Simulation summary

When CdMg₂N₂ (P-3m1) is calculated with PBE+D3, the calculated minimum direct band gap is 0.567 eV.